Calculated properties

Hf3TaAl2C2 (P3m1) / r²SCAN / colour CIELAB (L*): 72 / colour CIELAB (a*): 3 / colour CIELAB (b*): 0.00 / colour CIELAB (C*): 3